Calculated properties

With r2SCAN+U, we obtain for CoMg<sub>30</sub>O<sub>32</sub>Y (P4/mmm) an average partial charge on yttrium by Bader partitioning of 2.12 e, an average partial charge on magnesium by Bader partitioning of 1.74 e, an average partial charge on cobalt by Bader partitioning of 0.68 e and an average partial charge on oxygen by Bader partitioning of -1.72 e.

Calculations on Cl<sub>3</sub>FrH<sub>2</sub> (C2/c) with r2SCAN+rVV10 yield an average partial charge on francium by Bader partitioning of 0.89 e, an average partial charge on hydrogen by Bader partitioning of 0.41 e and an average partial charge on chlorine by Bader partitioning of -0.57 e.

With r2SCAN meta-GGA, we obtain for Ru4Rh3Pt2 (C2/m) an average partial charge on ruthenium by Bader partitioning of 0.22 e, an average partial charge on rhodium by Bader partitioning of -0.04 e and an average partial charge on platinum by Bader partitioning of -0.38 e.

Calculations on CrF<sub>6</sub>Sr (R-3) with r2SCAN+U yield an average partial charge on strontium by Bader partitioning of 1.77 e, an average partial charge on chromium by Bader partitioning of 2.35 e and an average partial charge on fluorine by Bader partitioning of -0.69 e.